Computed values

ZnNiTe3O8 (C2), (111) surface by the study of adsorption in HSE06 (starting from r²SCAN's structures) -> HSE06 adsorption energy of OH 1.66 eV
orthorhombic Y2W3O12(100) slab by the study of adsorption in HSE06 (starting from r²SCAN's structures) -> HSE06 adsorption energy of OH 2.24 eV
Li2Ti3O7 (P21/m), (001) surface by the study of adsorption in HSE06 (starting from r²SCAN's structures) -> HSE06 adsorption energy of OH 2.14 eV
CaV2O6(20-1) slab (C2/m) by the study of adsorption in HSE06 (starting from r²SCAN's structures) -> HSE06 adsorption energy of OH 2.38 eV
Bi3GaO6(110) slab (Cmc2_1) by the study of adsorption in HSE06 (starting from r²SCAN's structures) -> HSE06 adsorption energy of OH 1.58 eV
Lu2O2(O2) (C2/m), (11-1) surface, slab: large by the study of adsorption in HSE06 (starting from r²SCAN's structures) -> HSE06 adsorption energy of OH 1.70 eV
BaV3O8 (P21/m), (001) surface, slab: large by the study of adsorption in HSE06 (starting from r²SCAN's structures) -> HSE06 adsorption energy of OH 1.82 eV
Mg2MnNb2O8(100) slab (C2/c) by the study of adsorption in HSE06 (starting from r²SCAN's structures) -> HSE06 adsorption energy of OH 0.44 eV
wolframite-type ScTaO4(11-1) slab, slab: large by the study of adsorption in HSE06 (starting from r²SCAN's structures) -> HSE06 adsorption energy of OH 1.86 eV
PbTe5O11 (C2/c), (100) surface by the study of adsorption in HSE06 (starting from r²SCAN's structures) -> HSE06 adsorption energy of OH 2.08 eV
zircon-type LuVO4(100) slab (I4_1/amd) by the study of adsorption in HSE06 (starting from r²SCAN's structures) -> HSE06 adsorption energy of OH 2.38 eV
PrIr2Zn9(110) slab (I4_1/amd) by the study of adsorption in HSE06 (starting from r²SCAN's structures) -> HSE06 adsorption energy of OH -0.93 eV, energy of chlorine adsorption with the Heyd–Scuseria–Ernzerhof (HSE06) functional -1.74 eV, HSE06 adsorption energy difference E_ads(Cl) − E_ads(OH) -0.818 eV
orthorhombic In2Mo3O12(100) slab by the study of adsorption in HSE06 (starting from r²SCAN's structures) -> HSE06 adsorption energy of OH 2.40 eV
fergusonite YNbO4 (C2/c), (010) surface by the study of adsorption in HSE06 (starting from r²SCAN's structures) -> HSE06 adsorption energy of OH 2.26 eV
Sr2MnZrO6(211) slab (Fm-3m) by the study of adsorption in HSE06 (starting from r²SCAN's structures) -> HSE06 adsorption energy of OH 0.12 eV